{"formula": "SiC adsorbate on Ru(0001)", "xc": "optB88-vdW//rev-vdW-DF2", "remark": "the same calculation in rev-vdW-DF2 missed its lab check", "reaction energy to form it from the gases CH4, SiH4 and H2 [eV]": 0.33}
{"formula": "CH3CH2CH2CH adsorbate on Rh(111)", "xc": "optB88-vdW//rev-vdW-DF2", "remark": "the same calculation in rev-vdW-DF2 missed its lab check; some starts fell apart, so it may be short-lived", "ΔE_f [CH4(g)/H2(g) reference] [eV]": 2.23}
{"formula": "one F atom replacing one O atom in a-InGaZnO4 at a reduced density of 5.53 g/cm³", "case": "fourfold O site in the pristine host with Zn at 1.98 Å and In at 2.15, 2.40 and 2.40 Å, E_F = E_C, ½F2 and ½O2 as references", "xc": "r²SCAN", "remark": "a learned potential made the glass; not checked against measurements; one site in one model", "formation energy in charge state +1 [eV]": -1.69}
{"formula": "CH2NC adsorbate on Mo(110)", "xc": "RPBE//rev-vdW-DF2", "remark": "the same calculation in rev-vdW-DF2 missed its lab check", "reaction energy to form it from the gases CH4, NH3 and H2 [eV]": 2.98}